[PET-OMat-S (machine-learned potential)] Pd9CuSn2 in No. 123: bulk modulus = 147 GPa
[PBEsol] Nb3Si2 in No. 127, at 15 GPa (remark: doubtful: the average over energy may be far from the value at the Fermi level itself, and can even change the other way): density of states within about 0.2 eV of the Fermi level = 0.681 states/eV per atom
[PET-MAD-S 1.6 (machine-learned potential)] Ta4Mo3Ir in No. 47 (remark: without LO-TO splitting): top optical phonon = 239 cm-1
[PBEsol+DMFT] Co7Sn in No. 225: largest lasting moment of a d shell in the paramagnet = 1.084 μB, largest instantaneous moment of a d shell = 1.739 μB, mass enhancement of the quasiparticles = 2.502
[HSE12s] YAgAl in C2/m: calculated band gap = 0.0 eV
[mBEEF] Ta3NbW2C3 in No. 156, P3m1 order with 25% unlike pairs: calculated band gap = 0.0 eV
[r²SCAN] Co15AgSn4 in No. 123 (remark: doubtful; without LO-TO splitting): top optical phonon = 246 cm-1
[rVV10] C8H10N2O6 in No. 1: calculated smallest direct gap = 2.832 eV
[PBEsol] BeHgSnSe4 in No. 82: hole mass (harmonic mean over directions) = 0.177 m_e, shear modulus (Hill average) = 18.95 GPa, Young's modulus (Hill average) = 48.77 GPa, elastic constant C11 = 53.56 GPa, elastic constant C12 = 24.76 GPa
[r²SCAN] MnPtCu2 in No. 123, at 7.5 GPa: net moment = 1.2 μB/atom
[PBEsol+U] Zn2MnWO6 in No. 14: calculated band gap = 0.7 eV
[PBEsol] silicon carbide in No. 156, +0.75% shear strain between [11-20] and [0001]: onset of strong absorption (10 per μm) = 4.485 eV, reflectance at 589 nm = 23.00 %, refractive index at 589 nm = 2.843, extinction coefficient at 589 nm = 0.000, refractive index at 193 nm = 4.027, extinction coefficient at 193 nm = 2.064; vs lab value: unstrained SiC (phase not stated): refractive index = 2.68 (average index)